{"compound": "Ca3Mg2Al4Si4P2", "space_group": "C2/m", "method": "r²SCAN", "density ρ [g/cm^3]": 2.35, "decomposition energy ΔEd (compound minus competing phases) [meV per atom]": 12, "atomization energy per atom [eV per atom]": 3.91, "density of states at the Fermi energy [per eV per atom]": 0.01}
{"compound": "BeSiP2", "space_group": "P-4m2", "system": "temperature: 300", "method": "r²SCAN", "lattice thermal conductivity along the most conductive direction at 300 K (BTE, r2SCAN) [W m⁻¹ K⁻¹]": 159.80, "direction-averaged phonon thermal conductivity of the isotopically pure crystal at 300 K from the Boltzmann transport equation with r2SCAN [W m⁻¹ K⁻¹]": 148.92, "proportion of heat-carrying phonon scattering due to four-phonon interactions in an r2SCAN BTE calculation at 300 K [%]": 5.8, "phonon mean free path at 50% cumulative lattice thermal conductivity at 300 K (BTE, r2SCAN) [nm]": 280.3, "phononic thermal conductivity κph parallel to the crystallographic a axis at 300 K from the BTE at the r2SCAN level [W m⁻¹ K⁻¹]": 159.80, "phonon thermal conductivity along b at 300 K from r²SCAN Boltzmann transport calculations [W m⁻¹ K⁻¹]": 159.80}
{"compound": "RaAg2GeO4", "space_group": "I222", "method": "r²SCAN", "electronic contribution to the dielectric constant from r2SCAN": 4.41}
{"compound": "Pb3GeTe3S", "space_group": "R3m", "system": "temperature: 300, bands: hse06, carriers: holes, doping: 19", "method": "perturbation theory (r2SCAN)", "ε∞ (AMSET input)": 17.3}